Simulation summary

compound & space group & system & theory & remark & result & experiment \\
\hline
SrB4O7 & Pmn21 & F_O defect (site 3 of 4), 1/28 substitution & MS0 & - & total magnetic moment per cell 1 μB; maximum atom-resolved spin moment 0.383 μB & - \\
HfSb2 & I4/mcm & Zr_Hf defect, 1/8 substitution & GGA-PBEsol & - & DOS near E_F (about ±0.4 eV) 0.311 states/eV per atom & - \\
Zr6C2N & P-31m & Hf_Zr defect, 1/18 substitution & GAM & doubtful: it includes the strain energy of another functional's geometry & substitution energy E_sub -0.1 eV & - \\
CrCuO2 & Cmcm & Cd_Cu defect, 1/8 substitution & HSE & doubtful: it includes the strain energy of another functional's geometry & substitution energy E_sub 1.9 eV & - \\
CaPtAuAl2 & P4/nmm & neutral N interstitial, 30-atom cell, from the pure elements & r²SCAN & - & formation energy E_f 0.0 eV & - \\
Ni2Cu2PdSc & Imm2 & - & r²SCAN & - & ΔH_f -0.4 eV atom⁻¹ & - \\
Ga4Al3MnCo8 & Pm-3m & - & PBEsol+DMFT & - & maximum long-time d-shell magnetic moment in the paramagnetic phase 3.435 μB; maximum instantaneous local moment of a d shell 3.613 μB & - \\
Sn3Sr2O8 & C2/m & - & r²SCAN & - & ΔH_f -2.4 eV atom⁻¹ & - \\
GaInZn2Sr & I4mm & (100) surface, 6.6-Å-thick slab & HSE & doubtful & DOS near E_F (about ±0.2 eV) 0.364 states/eV per atom & - \\
BaZnO2 & Pna21 & (100) surface, 15.8 Å film & r²SCAN & - & IP 2.6 eV & - \\
rhombohedral TiCdO3 & - & - & GGA-PBEsol & doubtful: two programs disagree under PBEsol & ΔH_f -2.4 eV atom⁻¹ & formation enthalpy -1186.6 kJ/mol (hexagonal, 298 K) \\
TaCsP2O8 & C2/m & - & GGA-PBEsol & - & ΔH_f -2.6 eV atom⁻¹ & - \\